With r2SCAN+rVV10, we obtain for an unsupported (201) nanosheet comprising 5 cationic layers of antipolar Pbca-HfO$_{2}$ (indexed on a 10.0 × 5.2 × 5.0 Å cell, bare) (remark: not checked against measurements; it may have no barrier to the lower form; only metastable) an average bond length d$_{avg}$ of O coordinated to 2 metal atoms at the surface with lower E$_{vac}$ of 2.04 Å, a mean Bader charge on O atoms coordinated by 2 cations on the lower-vacuum-level face of -1.31 e, an average bond length d$_{avg}$ of O coordinated to 3 metal atoms at the surface with lower E$_{vac}$ of 2.12 Å and a mean Bader charge on O atoms coordinated by 3 cations on the lower-vacuum-level face of -1.30 e.
With r2SCAN+rVV10, we obtain for a free-standing (001) film of 4 cation layers cut from polar orthorhombic (Pca21) Hf0.5Zr0.5O2 (polar axis c, Hf and Zr in alternate planes, with 1 × (OH⁻ added on the positive face and H⁺ added on the negative face) per 26 Å² cell) (remark: not checked against measurements) a mean cation–O bond length for 2-coordinate O on the positively polarized surface of 2.00 Å, an average q$_{Bader}$ of O bound to 2 cations (P+ face) of -1.29 e, a mean cation–O bond length for 4-coordinate O on the positively polarized surface of 2.21 Å, an average q$_{Bader}$ of O bound to 4 cations (P+ face) of -1.36 e, a d$_{avg}$(OH–cation) for 2-fold coordination at the positive polar surface of 2.24 Å and an average net Bader charge of 2-fold cation-coordinated OH at the positive polar surface of -0.71 e.